DFT results

Formula & Symmetry & Case & Functional & Remark & Result \\
\hline
AgGa(SeO4)2 & C2/m & holes & r2SCAN with spin–orbit coupling & The holes are so heavy that they may hop rather than move in bands, which the calculation assumes & peak thermoelectric power factor per relaxation time at 300 K 10 ×10¹⁰ W/(m K² s); peak thermoelectric power factor per relaxation time at 600 K 9.1 ×10¹⁰ W/(m K² s); peak thermoelectric power factor per relaxation time at 900 K 8.8 ×10¹⁰ W/(m K² s) \\
alpha-sodium trioxovanadate(V) & C2/c & CB electrons & r2SCAN with spin–orbit coupling & The electrons are so heavy that they may hop rather than move in bands, which the calculation assumes & peak thermoelectric power factor per relaxation time at 300 K 14 ×10¹⁰ W/(m K² s); peak thermoelectric power factor per relaxation time at 600 K 16 ×10¹⁰ W/(m K² s); peak thermoelectric power factor per relaxation time at 900 K 17 ×10¹⁰ W/(m K² s) \\
hexagonal SmCuPb & P6$_{3}$mc & CB electrons & r2SCAN with spin–orbit coupling & The undoped crystal's own electrons and holes change the coefficient by 10 μV/K or more up to 10²¹ per cm³ at 300 K, up to 10²¹ at 600 K and up to 10²¹ at 900 K, and the second set's often at heavier doping and lower temperature too. Those values hang on the overlap, and on giving electrons and holes the same relaxation time. r2SCAN can close a real gap. In the DFT code and without spin-orbit coupling, HSE06 gives these bands no gap & peak thermoelectric power factor per relaxation time at 300 K 3.6 ×10¹⁰ W/(m K² s); peak thermoelectric power factor per relaxation time at 600 K 12 ×10¹⁰ W/(m K² s); peak thermoelectric power factor per relaxation time at 900 K 19 ×10¹⁰ W/(m K² s) \\
tetragonal titanium diantimonide (TiSb$_{2}$) & I4/mcm & CB electrons & r2SCAN with spin–orbit coupling & The undoped crystal's own electrons and holes change the coefficient by 10 μV/K or more up to 10²¹ per cm³ at 300 K, up to 10²¹ at 600 K and up to 10²¹ at 900 K, and the second set's often at heavier doping and lower temperature too. Those values hang on the overlap, and on giving electrons and holes the same relaxation time. HSE06 gives these bands no gap & peak thermoelectric power factor per relaxation time at 300 K 6.5 ×10¹⁰ W/(m K² s); peak thermoelectric power factor per relaxation time at 600 K 20 ×10¹⁰ W/(m K² s); peak thermoelectric power factor per relaxation time at 900 K 23 ×10¹⁰ W/(m K² s) \\
cubic Hf$_{3}$GeO$_{8}$ & P$\bar{4}$3m & CB electrons & r2SCAN with spin–orbit coupling & - & peak thermoelectric power factor per relaxation time at 300 K 9.8 ×10¹⁰ W/(m K² s); peak thermoelectric power factor per relaxation time at 600 K 23 ×10¹⁰ W/(m K² s); peak thermoelectric power factor per relaxation time at 900 K 31 ×10¹⁰ W/(m K² s) \\
KCu3Te2 & C2/m & electrons & HSE06 with spin–orbit coupling & - & peak thermoelectric power factor per relaxation time at 300 K 12 ×10¹⁰ W/(m K² s); peak thermoelectric power factor per relaxation time at 600 K 29 ×10¹⁰ W/(m K² s); peak thermoelectric power factor per relaxation time at 900 K 44 ×10¹⁰ W/(m K² s) \\
cubic HfOSe & P2$_{1}$3 & CB electrons & HSE06 with spin–orbit coupling & - & peak thermoelectric power factor per relaxation time at 300 K 16 ×10¹⁰ W/(m K² s); peak thermoelectric power factor per relaxation time at 600 K 37 ×10¹⁰ W/(m K² s); peak thermoelectric power factor per relaxation time at 900 K 51 ×10¹⁰ W/(m K² s) \\
trigonal Ge$_{3}$SiO$_{8}$ & P3$_{2}$21 & p-type carriers & r2SCAN with spin–orbit coupling & The holes are so heavy that they may hop rather than move in bands, which the calculation assumes & peak thermoelectric power factor per relaxation time at 300 K 9.2 ×10¹⁰ W/(m K² s); peak thermoelectric power factor per relaxation time at 600 K 11 ×10¹⁰ W/(m K² s); peak thermoelectric power factor per relaxation time at 900 K 12 ×10¹⁰ W/(m K² s) \\
monoclinic copper barium tin sulfide (BaCu$_{2}$SnS$_{4}$) & C2 & p-type carriers & r2SCAN with spin–orbit coupling & The undoped crystal's own electrons and holes change the coefficient by 10 μV/K or more up to 10¹⁸ per cm³ at 900 K, and the second set's often at heavier doping and lower temperature too. Those values hang on the gap, and on giving electrons and holes the same relaxation time. r2SCAN usually makes a gap too narrow. HSE06 gives these bands a gap of 2.13 eV & peak thermoelectric power factor per relaxation time at 300 K 15 ×10¹⁰ W/(m K² s); peak thermoelectric power factor per relaxation time at 600 K 28 ×10¹⁰ W/(m K² s); peak thermoelectric power factor per relaxation time at 900 K 35 ×10¹⁰ W/(m K² s) \\
orthorhombic perovskite calcium zirconium oxide & - & CB electrons & HSE06 with spin–orbit coupling & - & peak thermoelectric power factor per relaxation time at 300 K 16 ×10¹⁰ W/(m K² s); peak thermoelectric power factor per relaxation time at 600 K 45 ×10¹⁰ W/(m K² s); peak thermoelectric power factor per relaxation time at 900 K 71 ×10¹⁰ W/(m K² s) \\
trigonal HfSeS & P3m1 & CB electrons & r2SCAN with spin–orbit coupling & The undoped crystal's own electrons and holes change the coefficient by 10 μV/K or more up to 10¹⁸ per cm³ at 900 K, and the second set's often at heavier doping and lower temperature too. Those values hang on the gap, and on giving electrons and holes the same relaxation time. r2SCAN usually makes a gap too narrow. HSE06 gives these bands a gap of 1.28 eV & peak relaxation-time-normalized power factor at 300 K with S at least 100 μV K⁻¹ in absolute value 28 ×10¹⁰ W/(m K² s) \\
orthorhombic TlCuHfSe$_{3}$ & Cmcm & CB electrons & HSE06 with spin–orbit coupling & - & peak thermoelectric power factor per relaxation time at 300 K 35 ×10¹⁰ W/(m K² s); peak thermoelectric power factor per relaxation time at 600 K 62 ×10¹⁰ W/(m K² s); peak thermoelectric power factor per relaxation time at 900 K 79 ×10¹⁰ W/(m K² s) \\